Calculated properties

Q: What does optB86b-vdW give for Ti2CrGa2 (P4/mbm, tetragonal)?
A: The magnetic moment per atom is 0.28 μ_B/atom.

Q: What does DFT-HSE06 give for CoPt4Ge3 (I4/mmm, tetragonal)?
A: The magnetic moment per atom is 0.00 μ_B/atom.

Task: estimate the DFT-PBEsol result for Ta10FeCo (I4/mmm, tetragonal).
Answer: magnetic moment per atom 0.00 μ_B/atom

Task: estimate the AM05 result for Ru2FeNiAl4 (P4mm, tetragonal).
Answer: magnetic moment per atom 0.14 μ_B/atom

Task: estimate the DFT-PBEsol result for CrIr3 (Pm-3m, cubic) (+1.5% uniaxial strain along [111]).
Answer: magnetic moment per atom 0.28 μ_B/atom

Q: What does PBEsol+U give for CuMnO2 (P-1) (-0.5% uniaxial strain along [100])?
A: The magnetic moment per atom is 0.00 μ_B/atom.

Task: estimate the DFT-r2SCAN result for TaCo6Cu (P4/mmm, tetragonal) (+1% uniaxial strain along [001]).
Answer: magnetic moment per atom 0.94 μ_B/atom

Task: estimate the DFT-r2SCAN result for SrBi3Fe3TiO12 (R3, rhombohedral).
Answer: magnetic moment per atom 0.75 μ_B/atom

Q: What does PBEsol+U give for LiLa2FeO6 (R-3, rhombohedral) (remark: not the ground state)?
A: The magnetic moment per atom is 0.30 μ_B/atom.

Task: estimate the HSE12s result for Rb3CrTe4 (I-43m) (-0.5% biaxial strain in the (001) plane).
Answer: magnetic moment per atom 0.12 μ_B/atom

Task: estimate the DFT-PBEsol result for Mn2AlPt (P4/mmm) (remark: not the ground state).
Answer: magnetic moment per atom 1.25 μ_B/atom

Q: What does rev-vdW-DF2 give for VS2 (Fmm2)?
A: The magnetic moment per atom is 0.24 μ_B/atom.

Task: estimate the DFT-r2SCAN result for SrCuMnGe2 (I-4m2, tetragonal) (+3% uniaxial strain along [001]).
Answer: magnetic moment per atom 0.80 μ_B/atom

Task: estimate the DFT-PBEsol result for Nb3CrC2N2 (P3m1).
Answer: magnetic moment per atom 0.20 μ_B/atom

Q: What does DFT-PBEsol give for Mn4FeNi3 (Pmmm) (-1% uniaxial strain along [010])?
A: The magnetic moment per atom is 2.04 μ_B/atom.

Task: estimate the DFT-PBEsol result for PbMn2Cl6 (P-31m).
Answer: magnetic moment per atom 1.11 μ_B/atom

Q: What does DFT-r2SCAN give for NbMn3Ga2C2 (P3m1, trigonal) (spins ferromagnetic)?
A: The magnetic moment per atom is 0.81 μ_B/atom.

Q: What does DFT (LDA) give for FePt2Ni (P4/mmm, tetragonal)?
A: The magnetic moment per atom is 0.94 μ_B/atom.

Task: estimate the DFT (LDA) result for RuNi2Pt2Pd (P4/mmm, tetragonal).
Answer: magnetic moment per atom 0.19 μ_B/atom

Task: estimate the LDA (VWN) result for Co4Pt5In (P4/mmm).
Answer: magnetic moment per atom 0.89 μ_B/atom

Task: estimate the PBEsol+SOC result for MnTe (F-43m).
Answer: magnetic moment per atom 2.43 μ_B/atom

Task: estimate the DFT-PBEsol result for RuCo5Cu2 (P-6m2, hexagonal) (+1.12% shear strain between [11-20] and [0001]).
Answer: magnetic moment per atom 0.98 μ_B/atom

Task: estimate the DFT-PBEsol result for TiTe3 (P4/mmm) (-2% biaxial strain in the (110) plane).
Answer: magnetic moment per atom 0.51 μ_B/atom

Task: estimate the HSE12s result for Pt3Mn4 (R3, rhombohedral) (at 10 GPa) (remark: not the ground state).
Answer: magnetic moment per atom 2.62 μ_B/atom

Q: What does LAK give for V2TeSe6 (P-31m, trigonal) (on the lattice of Sn2TeSe6)?
A: The magnetic moment per atom is 0.27 μ_B/atom.

Q: What does DFT (LDA) give for CoCuO4 (I41md)?
A: The magnetic moment per atom is 0.31 μ_B/atom.

Task: estimate the PBEsol+SOC result for Hf2CoMg (F-43m).
Answer: magnetic moment per atom 0.23 μ_B/atom

Task: estimate the DFT-PBEsol result for Cu4CrTe3Se (Cm, monoclinic).
Answer: magnetic moment per atom 0.22 μ_B/atom

Task: estimate the DFT-PBEsol result for Fe6CoNi3 (P4mm, tetragonal).
Answer: magnetic moment per atom 1.80 μ_B/atom

Q: What does DFT (LDA) give for Co5Ni (Cmmm, orthorhombic) (+0.8% uniaxial strain along [100])?
A: The magnetic moment per atom is 1.43 μ_B/atom.

Q: What does optB88-vdW give for MnFeCo3Pd3 (P4mm, tetragonal) (on the lattice of MnFeCo3Ni3)?
A: The magnetic moment per atom is 0.99 μ_B/atom.

Task: estimate the MS0 result for UFe4Si4 (I4/m, tetragonal) (remark: not the ground state).
Answer: magnetic moment per atom 0.22 μ_B/atom